heavily antimony-doped β-Ga2O3 (C2/m) with dopants occupying 8.33% of the gallium sites (3.2×10²¹ atoms/cm³), ordered array of neutral impurities, 6 nearest-neighbor O, pure host's r2SCAN lattice, local symmetry C_s, spin-orbit coupling neglected
functional: HSE06 on r2SCAN geometries
remark: not checked against measurements
mean energy of the Sb p level in the conduction band (above the valence band edge): 7.41 eV
bottom of the Sb p level in the conduction band (above the valence band edge): 6.79 eV
top of the Sb p level in the conduction band (above the valence band edge): 8.11 eV
filling of the Sb p level in the conduction band: 0.0 %
share on Sb of the Sb p level in the conduction band: 35 %